oxygen vacancy (V_O) close to the interface between amorphous La2O3 and amorphous SiO2, 3.3 Å from interface 1 in a-SiO2, coordinated by 2 Si / TASK (remark: one site in one model; one charge is only metastable; the same calculation in HSE06 missed its lab check) / transition level above valence band of amorphous La2O3 (+1/0): -0.26 eV